Simulation summary

crystal; case; functional; remark; result
a-In–Ga–Zn–O with cation ratio In:Ga:Zn = 3:2:1; "Ga atom (bonded to 4 O; 2.75 Å from the defect) at interstitial H (charge -1; as H on metal; nearest metals In at 1.9 Å, In at 2.0 Å, Ga at 2.8 Å, Ga at 3.0 Å and In at 3.5 Å)"; LAK on r2SCAN geometries; "such values missed their lab check; a learned potential made the glass; the structure isn't a minimum in HSE06; usually not the lowest form at this charge"; quadrupole coupling C_Q of ⁷¹Ga 21.8 MHz
InGaZnO4 in the amorphous state; Ga atom (bonded to 4 O at 1.82 to 1.89 Å), quenched, defect-free, sample ID 4; r2SCAN; "such values missed their lab check; a learned potential made the glass"; "quadrupole coupling C_Q of ⁷¹Ga -12.4 MHz; field-gradient asymmetry η 0.39"
indium gallium oxide (amorphous, 1 In per 1 Ga); Ga atom (bonded to 4 O at 1.83 to 1.88 Å) (the higher in coupling of 2 such), quenched, defect-free, sample ID 4; HSE06 on r2SCAN geometries; "such values missed their lab check; a learned potential made the glass"; quadrupole coupling C_Q of ⁷¹Ga 18.7 MHz
amorphous In-Ga-Zn oxide (In:Ga:Zn = 1:3:2); "Ga atom (neighbours O at 1.83, 1.85 and 1.92 Å; H at 1.57 Å; nearest metal Ga at 2.88 Å; 1.57 Å from the defect) at an O vacancy holding one H (charge -1; as H on metal; the missing O was bonded to 1 In and 3 Ga; nearest metals Ga at 1.8 Å, Ga at 2.2 Å, In at 2.2 Å, Ga at 2.4 Å and Ga at 3.0 Å)"; r2SCAN; "such values missed their lab check; a learned potential made the glass; metals trap two of the electrons, and in HSE06 such forms are almost never as stable as charge +1; includes a lasting rearrangement of the glass"; "quadrupole coupling C_Q of ⁷¹Ga 20.6 MHz; field-gradient asymmetry η 0.47"
Ga2O3 in the amorphous state; "Ga atom (bonded to 4 O; 3.22 Å from the defect) at an O vacancy (charge 0; the missing O was bonded to 3 Ga; nearest metals Ga at 1.3 Å, Ga at 1.8 Å, Ga at 1.9 Å, Ga at 3.2 Å and Ga at 3.4 Å)"; r2SCAN; "such values missed their lab check; a learned potential made the glass; includes a lasting rearrangement of the glass"; "quadrupole coupling C_Q of ⁷¹Ga 16.7 MHz; field-gradient asymmetry η 0.58"
gallium zinc oxide (amorphous, 1 Ga per 1 Zn); "Ga atom (bonded to 4 O; 3.61 Å from the defect) at an O vacancy (charge 0; the missing O was bonded to 1 Ga and 3 Zn; nearest metals Ga at 1.6 Å, Zn at 1.8 Å, Zn at 2.5 Å, Zn at 2.7 Å and Ga at 3.6 Å)"; r2SCAN; "such values missed their lab check; a learned potential made the glass"; "quadrupole coupling C_Q of ⁷¹Ga 25.9 MHz; field-gradient asymmetry η 0.52"
amorphous In-Ga-Zn oxide (In:Ga:Zn = 1:2:1); "Ga atom (bonded to 5 O; 2.93 Å from the defect) at interstitial H (charge -1; as a hydroxyl; nearest metals Ga at 2.5 Å, Ga at 2.6 Å, Ga at 2.6 Å, Ga at 2.6 Å and In at 2.6 Å)"; LAK on r2SCAN geometries; "such values missed their lab check; a learned potential made the glass; metals trap two of the electrons, and in HSE06 such forms are almost never as stable as charge +1"; quadrupole coupling C_Q of ⁷¹Ga -10.3 MHz
a-In–Ga–Zn–O with cation ratio In:Ga:Zn = 2:2:1; Ga atom (bonded to 5 O at 1.89 to 2.00 Å), quenched, defect-free, sample ID 4; r2SCAN; "such values missed their lab check; a learned potential made the glass"; "quadrupole coupling C_Q of ⁷¹Ga 21.8 MHz; field-gradient asymmetry η 0.42"
a-In–Ga–Zn–O with cation ratio In:Ga:Zn = 2:1:2; "Ga atom (bonded to 6 O; 3.96 Å from the defect) at an O vacancy (charge 0; the missing O was bonded to 1 In and 2 Ga; nearest metals Ga at 1.2 Å, In at 1.9 Å, Ga at 2.1 Å, Ga at 3.3 Å and Zn at 3.4 Å)"; HSE06 on r2SCAN geometries; "such values missed their lab check; a learned potential made the glass; it may ionize in a larger cell"; quadrupole coupling C_Q of ⁷¹Ga 12.7 MHz
a-In–Ga–Zn–O with cation ratio In:Ga:Zn = 2:3:1; "Ga atom (with a share of the trapped electrons; neighbours O at 1.86, 1.90 and 1.96 Å; nearest metal In at 2.72 Å; 3.88 Å from the defect) at interstitial H (charge -1; as a hydroxyl; nearest metals Zn at 2.4 Å, In at 2.5 Å, In at 2.5 Å, In at 2.6 Å and In at 2.9 Å)"; LAK on r2SCAN geometries; "such values missed their lab check; a learned potential made the glass; metals trap two of the electrons, and in HSE06 such forms are almost never as stable as charge +1; includes a lasting rearrangement of the glass"; "quadrupole coupling C_Q of ⁷¹Ga -17.6 MHz; field-gradient asymmetry η 0.73"
a-In–Ga–Zn–O with cation ratio In:Ga:Zn = 1:3:6; "Ga atom (bonded to 4 O; 3.95 Å from the defect) at an O vacancy holding two H (charge +2; as one H on metal and a hydroxyl; the missing O was bonded to 1 In, 1 Ga and 1 Zn; nearest metals Ga at 2.1 Å, Zn at 2.5 Å, In at 2.7 Å, Zn at 3.3 Å and Ga at 3.5 Å)"; LAK on r2SCAN geometries; "such values missed their lab check; a learned potential made the glass"; quadrupole coupling C_Q of ⁷¹Ga 22.3 MHz
amorphous In-Ga-Zn oxide (In:Ga:Zn = 2:1:1); "Ga atom (bonded to 4 O; 3.19 Å from the defect) at interstitial H (charge -1; as a hydroxyl; nearest metals In at 2.5 Å, Zn at 2.5 Å, In at 2.6 Å, In at 2.6 Å and Zn at 2.7 Å)"; LAK on r2SCAN geometries; "such values missed their lab check; a learned potential made the glass; metals trap two of the electrons, and in HSE06 such forms are almost never as stable as charge +1; the sign means little, as η is near 1"; quadrupole coupling C_Q of ⁷¹Ga 6.1 MHz